Computed values

Calculations on InAs (F-43m) with Sb replacing 1.56% of the As atoms (2.8×10²⁰ cm⁻³) (ordered doping with neutral centers, lattice parameters constrained to undoped r2SCAN+rVV10 values, excluding spin-orbit coupling) with LAK on r²SCAN geometries (remark: not checked against measurements) yield a free carriers per dopant in the host bands of 0.00.
Calculations on magnesium-doped 4H-SiC (P6_3mc) containing 3.0×10²¹ cm⁻³ of substitutional Mg_C (6.25% of that sublattice) (periodic array of neutral dopants, site beside 4 Si (quasi-cubic), at the undoped r2SCAN lattice, site symmetry 1, no spin-orbit coupling) with TASK on r²SCAN geometries (remark: not checked against measurements; the structure may be peculiar to so small a cell; another form is close in energy, and other methods may prefer it; one dopant per cell can't show mixed charge states) yield a free carriers per dopant in the host bands of 0.00.
With LAK on r²SCAN geometries, we obtain for heavily carbon-doped AlAs (F-43m, 1.4×10²¹ dopant atoms/cm³ on 6.25% of the aluminum sites) (periodically repeated neutral dopants, lattice constants fixed at the undoped r2SCAN values, no SOC) (remark: not checked against measurements; one dopant per cell can't show mixed charge states) a free carriers per dopant in the host bands of 0.00.
With TASK on r²SCAN geometries, we obtain for 3C-SiC (F-43m) with S on 6.25% of the Si sites (3.0×10²¹ cm⁻³) (periodic array of neutral dopants, at the undoped r2SCAN lattice, site symmetry 3m, no spin-orbit coupling) (remark: not checked against measurements; another form is close in energy, and other methods may prefer it; one dopant per cell can't show mixed charge states) a free carriers per dopant in the host bands of 0.00.
With HSE06 on r²SCAN geometries, we obtain for N-doped diamond (Fd-3m) with [N] = 5.5×10²¹ cm⁻³ (3.12 at.% on C sites) (neutral impurities periodically arranged on sites of 3m symmetry, undoped crystal's r2SCAN cell dimensions, no spin-orbit interaction) (remark: not checked against measurements; one dopant per cell can't show mixed charge states) a free carriers per dopant in the host bands of 0.00.
With HSE06 on r²SCAN geometries, we obtain for GaN (P63mc) with Y on 6.25% of the Ga sites (2.7×10²¹ cm⁻³) (periodic array of neutral dopants, at the undoped r2SCAN lattice, no spin-orbit coupling) (remark: not checked against measurements) a free carriers per dopant in the host bands of 0.00, a calculated energy gap of the pure host crystal of 3.199 eV and a calculated gap between occupied and unoccupied bands of the doped supercell at the sampled k-points of 3.339 eV.
Calculations on rutile GeO2 (P42/mnm) with Ce on 2.08% of the Ge sites (7.5×10²⁰ cm⁻³) (periodic array of neutral dopants, at the undoped r2SCAN lattice, site symmetry mmm, no spin-orbit coupling) with TASK on r²SCAN geometries (remark: not checked against measurements; another form is close in energy, and other methods may prefer it) yield a free carriers per dopant in the host bands of 0.00.
Calculations on magnesium-doped 4H-SiC (P6_3mc) containing 1.3×10²¹ cm⁻³ of substitutional Mg_Si (2.78% of that sublattice) (periodic supercell, dopant charge state q = 0, k site next to 4 C, undoped r2SCAN cell parameters, site point group 3m, SOC not included) with TASK on r²SCAN geometries (remark: not checked against measurements; another form is close in energy, and other methods may prefer it; one dopant per cell can't show mixed charge states) yield a free carriers per dopant in the host bands of 0.00.